[DFT (r2SCAN)] Ag3CrF6 in R-3c: bulk modulus K = 39 GPa
[DFT (r2SCAN)] rhombohedral Mo1 N9 Ta8 in R3m: V/N = 10.7 Å³/atom
[r2SCAN+rVV10] rhombohedral Bi4 Cu1 Lu2 Mg2 Ni1 (011̄2) in R3m, without spin polarization: surface formation energy = 1.01 J m-2
[DFT (r2SCAN)] trigonal C1 Hf2 N4 in P3̄m1: modulus of rigidity = 31 GPa, Young modulus = 89 GPa
[DFT (r2SCAN)] triclinic Al1 Mg3 Te12 Zn8 (100) in P1 (remark: may be polar): surface formation energy = 0.39 J m-2
[HSE06 with spin-orbit coupling where it matters, at 300 K] zinc-blende BeSe: HSE06 hole DOS mass = 0.90 mₑ
[derived from HSE06, and from the study of self-trapping (r2SCAN, with the carrier's self-interaction removed), with any spin-orbit correction] monoclinic F1 H5 K6 S4 Si2 in C2: calculated separation of the self-trapped hole level from the CBM (any SOC correction included in the gap) = 3.10 eV
[DFT (r2SCAN)] orthorhombic K1 Nb2 O4 in Pmmn: V/N = 14.5 Å³/atom